First-principles data

| formula | space group | system | method | remark | result | experiment |
|---|---|---|---|---|---|---|
| B27 TiSi | - | - | DFT (PBE) | - | formation energy -0.77 eV/atom | formation enthalpy -39.2 kcal/mol (orthorhombic) |
| Mg8ZnCdO10 (magnesium zinc cadmium oxide) | C2/m | - | DFT (PBEsol) | doubtful: it includes the strain energy of another functional's geometry | formation energy -2.63 eV/atom | - |
| HfTiSe4 (hafnium titanium selenide) | - | free-standing 2D crystal | DFT (PBE) | doubtful | density of states within about 0.4 eV of the Fermi level 0.190 states/eV per atom | - |
| GaAl2As3 | Imm2 | (010) surface, 12.1 Å film | DFT (PBEsol) | - | electron affinity 4.24 eV | - |
| P2 S3 | P-1 | free-standing 2D crystal, 2 layers | PBE+D3(BJ) | - | mean distance to the nearest neighbour 2.136 Å; height between the outermost atoms 7.139 Å; mean spacing of the layers 4.776 Å | - |
| KRbSn2O3 (potassium rubidium tin oxide) | R-3m | In_{Sn}, 1 in 8 | DFT (PBEsol) | - | lattice constant a 6.075 Å; lattice constant c 14.64 Å; mean distance from the doped site to its 3 nearest neighbours 2.100 Å; change in volume per atom 0.859 % | - |
| InGaNAs | P3m1 | neutral N vacancy, 36-atom cell, from the pure elements | MACE-MPA-0 (machine-learned potential) | - | formation energy 0.88 eV | - |
| hexagonal antiperovskite Ba3NSb | P6_3/mmc | (11-20) face, 15.2 Å film | HSE06 hybrid DFT | - | calculated band gap 0.60 eV | - |
| hexagonal close-packed Al | - | neutral N_{i}, 36-atom cell, from the pure elements | r2SCAN meta-GGA | doubtful: it includes the strain energy of another functional's geometry | formation energy -1.21 eV | - |
| B1 Nb1 Si1 Zr1 | R3m | (11-20) face, 5.1 Å film | RPBE | - | work function 3.79 eV | - |
| Rh-Pt-Al compound RhPtAl2 | P4/mmm | neutral Al_{Pt}, under -2.25% of biaxial strain in the (001) plane, 32-atom cell | DFT (PBE) | - | density of states within about 0.4 eV of the Fermi level 0.431 states/eV per atom | - |
| InGaSe2 | P3m1 | sheet, 4 layers | optB86b-vdW | doubtful | ionization potential 5.74 eV | - |
| Mn-Al compound Mn4Al11 | P-1 | Co_{Mn} (site 1 of 2), 1 in 8 | DFT (PBE) | - | substitution energy -0.44 eV | - |
| Na2Zn2AsSb | P4mm | Li substituting for Zn, 25% Li | DFT (PBEsol) | - | density of states within about 0.4 eV of the Fermi level 0.155 states/eV per atom | - |
| Sc2Ge2S5 | P-3m1 | - | DFT-LDA | - | elastic constant C44 19.34 GPa | - |
| ZrTiSi4 | Amm2 | Al substituting for Si (site 4 of 4), 1 in 20 | DFT (PBEsol) | - | density of states within about 0.4 eV of the Fermi level 0.266 states/eV per atom | - |